First-principles data

crystal  symmetry  case  functional  remark  result
Ta  Im-3m  O atoms dispersed at random in the lattice interstices, 6.0 defects per 100 lattice sites  DFT-PBEsol  -  typical nearest-neighbour O–O separation 4.12 Å; typical nearest-neighbor distance from O to Ta 2.01 Å; typical nearest-neighbour Ta–Ta separation 2.78 Å
IrSi  Pnma  randomly placed interstitial O atoms, 6.0 per 100 lattice sites  DFT-PBEsol  -  typical nearest-neighbour O–O separation 4.03 Å; typical nearest-neighbor distance from O to Ir 2.11 Å; typical nearest-neighbor distance from O to Si 1.68 Å; typical nearest-neighbour Ir–Ir separation 2.82 Å; typical nearest-neighbor distance from Ir to Si 2.37 Å; typical nearest-neighbour Si–Si separation 2.69 Å
Mo₆₅O₃₅ in amorphous form  -  generated by melt quenching  DFT-PBEsol  a learned potential made the glass  typical nearest O–O distance 2.55 Å; typical nearest-neighbour distance from O to Mo 2.02 Å; typical nearest Mo–Mo distance 2.53 Å
Ir  Fm-3m  randomly placed interstitial O atoms, 5.8 per 100 lattice sites  DFT-PBEsol  -  typical nearest-neighbour O–O separation 4.00 Å; typical nearest-neighbor distance from O to Ir 1.96 Å; typical nearest-neighbour Ir–Ir separation 2.59 Å
Ir₆₅O₃₅ in amorphous form  -  generated by melt quenching  DFT-PBEsol  its elements have begun to separate, so it may depend on the cell's size; a learned potential made the glass  typical nearest O–O distance 2.56 Å; typical nearest-neighbour distance from O to Ir 1.95 Å; typical nearest Ir–Ir distance 2.56 Å
HfN  Fm-3m  random distribution of O on the N sublattice, 6% of N sites, equivalent to 2.9 per 100 total lattice sites  DFT-PBEsol  -  typical nearest-neighbour O–O separation 4.79 Å; typical nearest-neighbor distance from O to N 3.14 Å; typical nearest-neighbor distance from O to Hf 2.30 Å; typical nearest-neighbour N–N separation 3.16 Å; typical nearest-neighbor distance from N to Hf 2.23 Å; typical nearest-neighbour Hf–Hf separation 3.12 Å
Ni₂Si  Pnma  O atoms dispersed at random in the lattice interstices, 3.1 defects per 100 lattice sites  DFT-PBEsol  -  typical nearest-neighbour O–O separation 4.36 Å; typical nearest-neighbor distance from O to Si 1.76 Å; typical nearest-neighbor distance from O to Ni 2.06 Å; typical nearest-neighbour Si–Si separation 3.08 Å; typical nearest-neighbor distance from Si to Ni 2.27 Å; typical nearest-neighbour Ni–Ni separation 2.52 Å
Ti  P6₃/mmc  O atoms dispersed at random in the lattice interstices, 12.0 defects per 100 lattice sites  DFT-PBEsol  -  typical nearest-neighbour O–O separation 3.20 Å; typical nearest-neighbor distance from O to Ti 2.04 Å; typical nearest-neighbour Ti–Ti separation 2.83 Å